Computed values

Q: What does r2SCAN meta-GGA give for V_O defect in amorphous InGaZnO4 with a low density of 5.53 g/cm³ (168-atom sample no. 3) (remark: a learned potential made the glass; not checked against measurements; corrected for the glass's own relaxation)?
A: The Em (long-range, from the deepest site), q = +2 is 1.19 eV.